Simulation summary

Compound  Space group  Case  Theory  Remark  Result
InGeS₃  -  neutral Ge on the S site (site 3 of 3) in a sheet, 30 atoms per supercell  r2SCAN meta-GGA  doubtful  electron affinity 4.69 eV
BiSbSeTe2  R-3m  sheet, 1 layer  rev-vdW-DF2  -  hole mass (harmonic mean over directions) 0.298 m_e
La₁₀In₃Sb₃  P6̄2m  neutral In on the La site (14-fold site), 32 atoms per supercell  MS1  -  density of states within about 0.4 eV of the Fermi level 1.052 states/eV per atom
Au₈In  I4/mmm  -  PET-MAD-S 1.6 (machine-learned potential)  -  volume 18.2 Å³/atom
SrNiTeO₆  P312  neutral Sr self-interstitial, 27 atoms per supercell  r2SCANh  -  calculated gap between filled and empty levels 0.793 eV; net spin moment of the cell 2 μB; largest spin moment on one atom 0.897 μB
CdZnSnSe₄  I4̄  neutral O in an interstitial position, 35-atom cell, μi = μi(pure element)  HSE06 hybrid DFT  -  defect formation energy -0.06 eV
Zn2Al3InSi2N8  C2  -  HSE06 hybrid DFT  -  mean distance from Al to its 4 nearest neighbours 1.900 Å; mean distance from In to its 4 nearest neighbours 2.098 Å
Pt5Sn  C2/m  (100) surface, 16.7 Å film  HSE06 hybrid DFT  -  density of states within about 0.2 eV of the Fermi level 0.643 states/eV per atom